Computed values

- Ta₈VC₄S₈ (R3̄m): r²SCAN Ta-5d N(EF) per eV per Ta atom 0.32, V-3d N(EF) per eV per V atom 0.43, C-2p N(EF) per eV per C atom 0.055, S-3p N(EF) per eV per S atom 0.11
- BaPtCuAl (R3m): r²SCAN 3p-projected electron count per Al site in the occupied bands 2.6, aluminum 3p band centre (filled states only, Fermi level at zero) -2.98 eV
- Hf₆TiSb₂ (P6̄2m): r²SCAN interband ε2 at 3 eV 14, interband ε2 at 5 eV 10
- NdZn₁₁ (I4₁/amd): r²SCAN plasma frequency ωp 3.78 eV, root-mean-square Fermi velocity 6.10 ×10⁵ m/s, resistivity–mean free path product (ρλ) 23.1 ×10⁻¹⁶ Ω m², lowest free-carrier plasma energy 3.54 eV, Drude plasma energy (maximum over directions) 4.22 eV, product of resistivity and electron mean free path along the most favourable axis 19.8 ×10⁻¹⁶ Ω m²
- MgHf₃Pd₄ (P4/mmm): r²SCAN enthalpy of formation -0.64 eV atom⁻¹
- CaSiN₂ (P2₁/c): r²SCAN computed band gap Eg 4.23 eV; vs lab value: CaSiN2 (orthorhombic, Pbca): optical gap 4.16 eV (approximate value, diffuse reflection spectrum)
- Ag3PdF8 (R-3m): r²SCAN density of states at the Fermi energy 0.37 per eV per atom
- Sr₃MnHf₂O₉ (P3̄m1): r²SCAN+U bulk modulus B0 177 GPa
- LiAgPuF6 (P-31c): r²SCAN electron density-of-states effective mass 19 m_0, effective DOS Nc (T = 300 K) 2.2e+21 cm^-3, energy separation to the next conduction band of the same spin 0.00 eV, opposite-spin CB edge relative to the overall CB minimum 0.99 eV, mh* 15 m_0, hole density-of-states effective mass 11 m_0
- AgAu₇Ga₂Sb₂ (I4/mmm): r²SCAN unscreened Drude plasma energy 6.00 eV, minimum unscreened plasma energy over polarizations 3.12 eV, localised surface plasmon Q factor (−ε1/ε2) for 633 nm light 1.2, solar absorptivity of the opaque material 21 %, visible transmittance T_vis at a film thickness of 10 nm 26 %, spectral extent of optical hyperbolicity 0.00 eV
- Ni₂IrSe₄ (Imma), Ir-193 Mossbauer data: r²SCAN Ir isomer shift δ (vs. Ir metal) -0.56 mm/s
- Na₆ZnSn₂ (C2/m): r²SCAN elastic modulus c11 33.9 GPa, elastic modulus c12 9.5 GPa, elastic modulus c13 9.4 GPa, elastic modulus c22 47.7 GPa, elastic modulus c23 3.6 GPa, elastic modulus c33 37.3 GPa